Computed values

- La₃Cu₉In₂ (space group Immm): r2SCAN meta-GGA nearest-neighbour spacing d(Cu–Cu) 2.54 angstrom, minimum copper–indium bond distance d_min 2.67 angstrom, minimum lanthanum–copper bond distance d_min 3.00 angstrom
- SrSn₃Cl₈ (space group Pm3̄m): r²SCAN+rVV10 minimum tin–chlorine bond distance d_min 2.98 angstrom, minimum strontium–chlorine bond distance d_min 2.99 angstrom
- Ni₃AlSi (space group C2/m): r2SCAN meta-GGA minimum nickel–silicon bond distance d_min 2.28 angstrom, minimum nickel–aluminum bond distance d_min 2.44 angstrom, nearest-neighbour spacing d(Ni–Ni) 2.45 angstrom
- Ti₃CrRu₄ (space group P4/mmm): r2SCAN meta-GGA minimum chromium–ruthenium bond distance d_min 2.63 angstrom, minimum titanium–ruthenium bond distance d_min 2.63 angstrom
- ScNb₅ (space group Cmmm): r2SCAN meta-GGA nearest-neighbour spacing d(Nb–Nb) 2.73 angstrom, minimum scandium–niobium bond distance d_min 2.96 angstrom
- Hf2Ni2Sb (space group P4/mbm): r2SCAN meta-GGA nearest-neighbour spacing d(Ni–Ni) 2.41 angstrom, minimum nickel–antimony bond distance d_min 2.66 angstrom, minimum hafnium–nickel bond distance d_min 2.71 angstrom
- BaFeO₂Br (space group C2/m): r²SCAN+U minimum iron–oxygen bond distance d_min 1.91 angstrom, minimum barium–oxygen bond distance d_min 2.54 angstrom, minimum barium–bromine bond distance d_min 3.16 angstrom
- CaMnFeGe₂ (space group I4̄m2): r2SCAN meta-GGA minimum iron–germanium bond distance d_min 2.48 angstrom, minimum manganese–germanium bond distance d_min 2.48 angstrom, minimum calcium–germanium bond distance d_min 3.16 angstrom